Simulation summary

At the scalar-relativistic r2SCAN level, a pair of neutral S and Ni atoms in vacuum (lowest state identified, spin-unrestricted SCF) shows an expectation value of the total spin-squared operator S² at r = 0.5 Å of 0.00, an expectation value of the total spin-squared operator S² at r = 0.6 Å of 0.13, an expectation value of the total spin-squared operator S² at r = 0.7 Å of 0.00, an expectation value of the total spin-squared operator S² at r = 0.8 Å of 0.00, an expectation value of the total spin-squared operator S² at r = 0.9 Å of 0.00 and an expectation value of the total spin-squared operator S² at r = 1 Å of 2.01.
At the r2SCAN+rVV10 level, the reaction Mo(CO)6 → Mo(CO)5* + CO at a full inhibitor layer of 1,3-dimethylimidazol-2-ylidene (bound by IMe + H* → C5H9N2*; 0.7 per nm²) on OH-terminated amorphous SiO2 (4.1 OH nm⁻²) (1.45 nm² periodic slab model) (remark: not checked against measurements; one patch of a glass that a learned potential made; the slab has a lower form) shows a ΔEr for forming the adsorbed products from the non-interacting reactants of -0.25 eV and a net reaction energy with reactants and products at infinite separation of -0.04 eV.
At the rev-vdW-DF2 level, CH3CH(CH3)NCHCH3 adsorbed on Si-terminated CoSi2(111) shows a ΔZPVE on adsorption of 0.06 eV, a net QTAIM charge on the adsorbate of -1.15 e, a work-function difference between the surface with and without the adsorbate, one adsorbate per 1.12 nm² of -0.86 eV and a highest harmonic vibrational frequency of the adsorbate of 3025 cm-1.
According to B2GP-PLYP-D3(BJ)//ωB97X-D3(BJ), the gas-phase ion-pair formation e⁻ + Hguan → guan⁺ (rearranged) + H⁻ + e⁻ (parent molecule: N,N'-diisopropyl-N'',N''-dimethylguanidine, guan: the neutral radical of the N,N'-diisopropyl-2-dimethylamidoguanidinato ligand) (remark: not checked against measurements) has a thermochemical reaction threshold ΔE(0 K) of 8.91 eV.
According to r2SCAN+rVV10, the reaction OH(surface) + 1/2 Br2(g) → Br(surface) + 1/2 O2(g) + 1/2 H2(g) on rearranged form of hydroxylated hexagonal La2O3(0001), with OH, after replacing 5.0 OH per nm² by Br (1.20 nm² cell) (remark: not checked against measurements; a rebuilt layer, which a real surface needn't reach) has a mean reaction energy between zero coverage and this coverage of 1.03 eV.
According to scalar-relativistic r2SCAN, a pair of neutral Kr and Tc atoms in vacuum (lowest state found, E_int/Vnn, with Vnn the nuclear repulsion energy) (remark: not checked against measurements; r2SCAN's free Tc atom has a configuration that isn't the lowest in CCSD(T)) has a screening function of the repulsive pair potential at 1.6 Å of 0.00116, a screening function of the repulsive pair potential at 1.8 Å of 0.000600, a screening function of the repulsive pair potential at 2 Å of 0.000331, a screening function of the repulsive pair potential at 2.2 Å of 0.000179, a screening function of the repulsive pair potential at 2.4 Å of 9.16e-05 and a screening function of the repulsive pair potential at 2.6 Å of 4.66e-05.
At the ωB97M-V/SMD//B3LYP-D4 level, the third transition state in the aqueous cleavage of the Si-O bond of SiF3-OH by water (3 further explicit waters, in pure water, associative path; at this point: H transfer) shows a bond order (Wiberg) of the Si–O linkage to the departing fragment of 0.61, an IAO atomic charge at the Si centre of 2.02 e and an IAO charge q(O) of the leaving atom of -0.79 e.
At the HSE06+D3(BJ)//r2SCAN+rVV10 level, a single copper adatom on a bare InP(110) surface (unreacted with the surface) (remark: the same calculation in r2SCAN+rVV10 missed its lab check; an atom lies within the surface) shows an adsorption energy relative to the isolated gas-phase atom (positive = exothermic) of 2.33 eV.
At the HSE06 hybrid DFT level, interstitial H neighboring O-site C in beta-gallium oxide (charge 0, spin 1/2, on the O site with 3 Ga at a mean 1.91 Å, about Cs symmetry, nucleus: Ga with 5 O at 1.94 to 2.08 Å and 1 C at 2.09 Å, 2.09 Å from the atom with the most spin, mean of 2 alike) (remark: this charge is never the stable one; the isotropic part lacks core polarization) shows a ⁶⁹Ga isotropic hyperfine coupling of 191 MHz and an anisotropic part (A∥ − a_iso)/2 of the ⁶⁹Ga hyperfine interaction of 25.9 MHz.
At the RPBE//rev-vdW-DF2 level, the reaction HCN* → CH* + N* on Si-terminated tetragonal MoSi2(112) (remark: not checked against measurements; the surface itself rearranges) shows a reaction energy E_rxn, non-interacting separate adsorbates of -0.85 eV.
According to CCSD(T)//ωB97X-D3(BJ), dissociative electron ionisation of an isolated InF(OH)2 molecule into InF(OH)⁺, neutral OH and 2 outgoing electrons (remark: not checked against measurements) has a thermochemical reaction threshold ΔE(0 K) of 11.89 eV.
According to ωB97M-V/SMD//B3LYP-D4 with no outer waters, aqueous [Cr(NH3)4(H2O)2]³⁺ (octahedral, quartet) has a lowest Wiberg bond order from Cr to ammonia of 0.38, a highest Wiberg bond order from Cr to ammonia of 0.43 and a Wiberg bond index (WBI) of the Cr–water bond of 0.30.